Calculations on the reaction Si-H + NH3 → Si-NH2 + H2 of one molecule with one Si-H bond in amorphous H12Si108 (a-Si:H, 10 at.% H) (at one 1.5 Å bond picked as typical, with the attacked Si bonded to H at 1.50, Si at 2.30, Si at 2.32 and Si at 2.32 Å, and the leaving H to 1 Si, in the product) with r2SCAN+rVV10 (remark: a learned potential made the glass) yield a Si···N separation of the attacked centre and the guest molecule's N of 1.74 Å.